{"compound": "CuKTe", "system": "thin (11-20)-oriented layer, thickness: approx. 11 Å, indexing: ordered cell, substitution: Cs for outermost K", "method": "PBEsol", "E_vac − E_CBM [eV]": 2.09}
{"compound": "Ga3In3P4As2", "space_group": "No. 25", "system": "neutral In vacancy (V_In) (next to 4 P), supercell size: 24 atoms", "method": "PBEsol", "remark": "doubtful: the moment doesn't fit the electron count, so bands are partly filled on this k-mesh", "net magnetic moment of the simulation cell (spin only) [Bohr magnetons]": 1.326, "largest atomic spin magnetic moment [Bohr magnetons]": 0.165}
{"compound": "Ni7Pd", "space_group": "No. 225", "system": "Cd dopant on a Pd site (Cd_Pd), 1/4 substitution", "method": "r²SCAN", "remark": "doubtful", "net magnetic moment of the simulation cell (spin only) [Bohr magnetons]": 21.66}
{"compound": "ScCs2Cl5", "space_group": "No. 123", "system": "I dopant on a Cl site (I_Cl) (6-fold site), 1/20 substitution", "method": "PBEsol", "substitution energy E_sub [eV]": 1.45}